{"formula": "zincblende SnC", "sg": "No. 216", "case": "boron atom occupying a tin lattice site, x_B = 12.5%", "xc": "GGA-PBE", "cell length a [Å]": 4.938, "mean dopant–neighbour distance over the 4 closest atoms [Å]": 1.833, "atomic volume change ΔΩ/Ω0 [%]": -8.100}
{"formula": "CrO3", "sg": "Ama2", "case": "V substituting for Cr, 25% V", "xc": "PBE+D3(BJ)", "cell length a [Å]": 5.828, "cell parameter along the b axis [Å]": 8.330, "c [Å]": 4.735, "mean dopant–neighbour distance over the 4 closest atoms [Å]": 1.727, "atomic volume change ΔΩ/Ω0 [%]": -1.491}
{"formula": "MgZrRuGa", "sg": "No. 216", "xc": "GGA-PBEsol", "cell length a [Å]": 6.428}
{"formula": "Ge5Si", "sg": "No. 156", "case": "gallium atom occupying a germanium lattice site (site 7 of 10), x_Ga = 10%", "xc": "r2SCAN meta-GGA", "cell length a [Å]": 3.943, "c [Å]": 19.86, "mean dopant–neighbour distance over the 4 closest atoms [Å]": 2.467, "atomic volume change ΔΩ/Ω0 [%]": 0.016}
{"formula": "NbMoSe3Te", "sg": "No. 156", "case": "arsenic atom occupying a selenium lattice site (site 1 of 3), 1 out of 12", "xc": "r2SCAN+D3(BJ)", "cell length a [Å]": 3.443, "c [Å]": 13.01, "mean dopant–neighbour distance over the 3 closest atoms [Å]": 2.542, "atomic volume change ΔΩ/Ω0 [%]": -0.836}
{"formula": "YScN2", "sg": "No. 123", "xc": "GGA-PBEsol", "cell length a [Å]": 3.314, "c [Å]": 4.674}
{"formula": "Rh3Al", "sg": "P63/mmc", "case": "Cd substituting for Al, 1 in 6", "xc": "r2SCAN meta-GGA", "cell length a [Å]": 5.424, "c [Å]": 4.375, "mean dopant–neighbour distance over the 12 closest atoms [Å]": 2.747, "atomic volume change ΔΩ/Ω0 [%]": 1.692}
{"formula": "Ta2O5", "sg": "No. 65", "case": "nitrogen atom occupying an oxygen lattice site (site 3 of 3), x_N = 5%", "xc": "DFT-LDA", "cell length a [Å]": 3.795, "cell parameter along the b axis [Å]": 12.97, "c [Å]": 3.838, "mean dopant–neighbour distance over the 2 closest atoms [Å]": 1.917, "atomic volume change ΔΩ/Ω0 [%]": 0.567}
{"formula": "cubic spinel ZnGa2O4", "case": "aluminum atom occupying a gallium lattice site, 1 out of 8", "xc": "GGA-PBE", "cell length a [Å]": 8.417, "mean dopant–neighbour distance over the 6 closest atoms [Å]": 1.949, "atomic volume change ΔΩ/Ω0 [%]": -1.166}
{"formula": "RbNaH2O2", "sg": "Pm", "xc": "GGA-PBE", "cell length a [Å]": 4.297, "cell parameter along the b axis [Å]": 4.130, "c [Å]": 6.149}
{"formula": "Pt2S2SeTe", "sg": "No. 6", "case": "iodine atom occupying a selenium lattice site, 1 out of 4", "xc": "PBE+D3(BJ)", "cell length a [Å]": 4.767, "cell parameter along the b axis [Å]": 3.776, "c [Å]": 6.556, "mean dopant–neighbour distance over the 3 closest atoms [Å]": 2.690, "atomic volume change ΔΩ/Ω0 [%]": 2.213}
{"formula": "ordered Ge0.9Si0.1", "sg": "No. 119", "xc": "GGA-PBEsol", "cell length a [Å]": 3.990, "c [Å]": 28.25}